Calculated properties

1. tetragonal Ca₄BiSe₂I [No. 139]: DFT (LDA) effective mass of electrons 0.26 m0
2. orthorhombic LaPd₂As₂ [No. 69]: DFT-PBEsol volume 19 Å^3/atom
3. trigonal GaIn₃N₃As [No. 156]: HSE12s computed bandgap 0.0 eV
4. rhombohedral BiAlF₆ [No. 148], at 16 GPa: DFT-PBEsol computed bandgap 5.0 eV
5. rhombohedral FrKBr₂ [No. 166], on the lattice of FrKI2: DFT-HSE06 average distance from each atom to its closest neighbor 3.719 Å, Br-site bond length averaged over the 6 nearest neighbours 3.778 Å
6. hexagonal BaGaGe [No. 187], on the lattice of BaAuGe: LDA (VWN) density of states within about 0.2 eV of the Fermi energy 0.571 states/eV per atom, average vF 4.982 10⁵ m/s
7. Cs2AgAuTiS4 [C222], at 1.5 GPa: DFT-PBEsol volume 25 Å^3/atom
8. monoclinic SnSe₂O₆ [No. 14], +1.2% biaxial strain in the (100) plane: SevenNet-l3i5 (machine-learned potential) elastic strain energy 0.592 meV per atom, mean in-plane normal stress in the tension-positive convention 0.493 GPa